Simulation summary

At the MACE-MPA-0 (machine-learned potential) level, tetragonal YPdGa2Al4 (space group P4/mmm) (remark: without LO-TO splitting) shows a top optical phonon of 302 cm-1.
According to DFT (PBEsol), triclinic Na2YAuI5Br (space group P1) has a hole mass (harmonic mean over directions) of 0.719 m_e, a shear modulus (Hill average) of 4.06 GPa, a Young's modulus (Hill average) of 10.98 GPa, a Poisson's ratio (Hill average) of 0.351 and a longitudinal speed of sound in a polycrystal of 1.923 km/s.
At the optB88-vdW level, monoclinic Hf3S3Se2Te (space group Cm) shows a volume of 24.9 Å³/atom.
At the PET-OMAD-S (machine-learned potential) level, tetragonal ZrIr2In (space group I4/mmm) (remark: without LO-TO splitting) shows a top optical phonon of 215 cm-1.
According to r2SCAN meta-GGA, cubic LaZnCu4 (space group F-43m) has a volume of 15.6 Å³/atom.
At the r2SCAN meta-GGA level, monoclinic CaZnIn (space group C2/m) shows a density of states within about 0.2 eV of the Fermi level of 0.359 states/eV per atom, a Drude plasma energy (mean over directions) of 4.198 eV and a resistivity times mean free path, ρλ (mean over directions) of 19.91 10⁻¹⁶ Ω m².
At the r2SCAN meta-GGA level, tetragonal BaMgAsBr (space group P4/nmm) (+2% isotropic strain within the (110) plane) shows an energy relative to the unstrained cell of 5.107 meV/atom and a mean in-plane stress, positive in tension of 1.341 GPa.
At the DFT-LDA level, monoclinic CuWSe4 (space group P2/c) (remark: doubtful: it includes the strain energy of another functional's geometry) shows an energy of formation of -0.14 eV/atom.